1. trigonal HfPtSe6Zr [#156], biaxial ε_∥ = +0.5%, (0001) plane: r2SCAN+rVV10 total energy per atom referenced to zero strain 0.582 meV per atom, ⟨σ_∥⟩ (tension positive) 0.773 GPa
2. chalcostibite copper antimony disulfide, uniaxial strain ∥ [001]: -1%: PET-OMat-S (machine-learned potential) total energy per atom referenced to zero strain 0.360 meV per atom, axial stress under uniaxial loading (tensile positive) -0.538 GPa
3. cubic Al3GaN4 [#215], biaxial ε_∥ = -1.5%, (111) plane: PBEsol total energy per atom referenced to zero strain 7.718 meV per atom, ⟨σ_∥⟩ (tension positive) -7.537 GPa
4. monoclinic Ca5O6Sr [#12], biaxial ε_∥ = -1.5%, (001) plane: N12 total energy per atom referenced to zero strain 5.278 meV per atom, ⟨σ_∥⟩ (tension positive) -3.735 GPa
5. wurtzite cadmium oxide, uniaxially strained by +2% along [1-100], zero transverse strain: MACE-MPA-0 (machine-learned potential) total energy per atom referenced to zero strain 2.682 meV per atom, axial stress under uniaxial loading (tensile positive) 2.505 GPa
6. trigonal AlInSb2 [#156], biaxial ε_∥ = -2.25%, (0001) plane: PBEsol total energy per atom referenced to zero strain 10.89 meV per atom, ⟨σ_∥⟩ (tension positive) -2.501 GPa
7. cubic FNa3Te [#221], biaxial ε_∥ = -2.4%, (001) plane: r²SCAN total energy per atom referenced to zero strain 5.811 meV per atom, ⟨σ_∥⟩ (tension positive) -2.009 GPa
8. rhombohedral Pb3S4SeSn2 [#160], biaxial ε_∥ = -1.6%, (0001) plane: PET-OMAD-S (machine-learned potential) total energy per atom referenced to zero strain 2.139 meV per atom, ⟨σ_∥⟩ (tension positive) -0.847 GPa